DFT results

Q: What does DFT (PBEsol) give for AuAg2 (Immm)?
A: The bulk elastic modulus is 137 GPa.

Q: What does rMS-RPBEl give for Ti3Au (P4/mmm) (same cell size and shape as Ti3Cu)?
A: The DOS within ~0.2 eV of EF is 0.927 states/eV per atom and the average Fermi velocity is 2.139 10⁵ m/s.

Q: What does DFT-LDA give for LiHfRhSi (F-43m) (remark: without LO-TO splitting)?
A: The ω_max(Γ) is 438 cm⁻¹.

Q: What does r2SCAN+D3(BJ) give for TiTe3 (P21/m) (at 8 GPa) (remark: without LO-TO splitting)?
A: The ω_max(Γ) is 292 cm⁻¹.

Task: estimate the BEEF-vdW result for IrPtSi2 (Pmc21).
Answer: formation energy -0.68 eV/atom

Q: What does DFT (PBEsol) give for SrCaNI (P-3m1)?
A: The softest optical mode frequency at q = 0 (negative if unstable) is 49.03 cm⁻¹, the average κL at room temperature is 2.840 W/mK, the lattice thermal conductivity κ⊥ (normal to c) at room temperature is 3.453 W/mK, the κL along the c axis at room temperature is 1.615 W/mK, the κl,avg (300 K, no isotope scattering) is 2.845 W/mK and the mean clamped-ion dielectric constant is 5.824.

Q: What does DFT (PBEsol) give for ordered Mg0.5Zn0.5Cl (C2/m) (remark: doubtful: it relaxed to a cell whose proportions differ from the given one's by over 8%)?
A: The atomic volume is 25.4 A^3/atom.

Q: What does DFT (PBEsol) give for CaScRh2 (P4/mmm) (remark: without LO-TO splitting)?
A: The ω_max(Γ) is 286 cm⁻¹.

Q: What does r2SCAN meta-GGA give for InGaZnO4 (R3m)?
A: The cell length a is 3.319 Å, the unit-cell edge length c is 25.81 Å, the calculated density is 6.351 g/cm^3 and the average nearest-neighbor distance is 1.986 Å.
In experiments on InGaZnO4 (amorphous), the density is 5.9 g/cm³ (film, X-ray reflectivity).

Task: estimate the r2SCAN meta-GGA result for BeMn3Se4 (Cm).
Answer: atomic volume 22.9 A^3/atom

Task: estimate the r2SCAN+SOC result for ZrNb4VN6 (R3).
Answer: DOS within ~0.4 eV of EF 0.309 states/eV per atom

Task: estimate the MACE-MPA-0 (machine-learned potential) result for BaSr3Mg2Sb2As2 (Cm).
Answer: polycrystalline transverse sound velocity 2.088 km s⁻¹ and elastic Debye temperature θD 216.0 K

Task: estimate the optB86b-vdW result for ScIr2AgB2 (Cmmm).
Answer: DOS within ~0.2 eV of EF 0.468 states/eV per atom

Q: What does optB86b-vdW+U give for Gd3ScS (Pm-3m)?
A: The calculated energy band gap is 0.00 eV.

Q: What does DFT (PBEsol) give for Na2CsNbO4 (I-42m) (remark: without LO-TO splitting)?
A: The ω_max(Γ) is 798 cm⁻¹.

Task: estimate the AM05 result for ScPdCu2Ni2 (Imm2).
Answer: formation energy -0.37 eV/atom

Task: estimate the DFT (PBEsol) result for Ca4ZnIn (P4/mmm) (remark: without LO-TO splitting).
Answer: ω_max(Γ) 179 cm⁻¹

Task: estimate the HSEsol result for TiMoC (Cm).
Answer: calculated energy band gap 0.00 eV

Q: What does r2SCAN meta-GGA give for Li2Na2HfTe4 (C222)?
A: The formation energy is -0.91 eV/atom.

Task: estimate the DFT-LDA result for Ag2ScF5 (Immm).
Answer: atomic volume 13.4 A^3/atom

Q: What does DFT-LDA give for ordered Hf0.8Zr0.2 (I4/m)?
A: The formation energy is 0.06 eV/atom.

Task: estimate the HSE06 hybrid DFT result for HfTi5C6 (P-3m1).
Answer: DOS within ~0.4 eV of EF 0.103 states/eV per atom

Task: estimate the SevenNet-l3i5 (machine-learned potential) result for PbRu2O6 (P-31m).
Answer: atomic volume 14.0 A^3/atom

Q: What does HSE12s+SOC give for cubic perovskite BaMoO3 (uniaxially strained by -3% along [111], zero transverse strain)?
A: The calculated energy band gap is 0.00 eV.